Simulation summary

Within SevenNet-l3i5 (machine-learned potential), a Pd dopant on an Ag site in AgCu₂Pt (space group P4/mmm) (1 in 8) is found to have a substitutional energy of -0.6 eV. A Hg dopant on a Tl site in AlF₆NaTl₂ (space group Fm-3m) (1 in 8) was studied in r²SCAN+D3(BJ), where its substitutional energy equals 2.5 eV. Within DFT (PBEsol), an In dopant on an Y site in hexagonal Si₂Y (1 in 8) is found to have a substitutional energy of 3.6 eV. Pt substituting for Ag in Ag2ZnSnS4 (space group I-42m) (1 in 8) was studied in SevenNet-0 (machine-learned potential), where its substitutional energy equals 0.1 eV. Within PET-OMat-S (machine-learned potential), a Li dopant on an Au site in AgAu₂In₂Sn (space group P-4m2) (1 in 8) is found to have a substitutional energy of 0.3 eV. Within DFT (PBEsol), a Zn dopant on a Ga site (site 4 of 8) in AsGa₂Sb (space group Cm) (1 in 24) is found to have a substitutional energy of 0.4 eV. A Mo dopant on a Nb site (site 2 of 2) in C₇Nb₂Si₃Ti₂ (space group Cm) (1 in 6) was studied in DFT (r2SCAN), where its substitutional energy equals 1.0 eV. A Pd dopant on an In site in InNb₃ (space group Pm-3n) (1 in 8) was studied in hybrid DFT (HSE06) (remark: doubtful), where its substitutional energy equals -0.6 eV.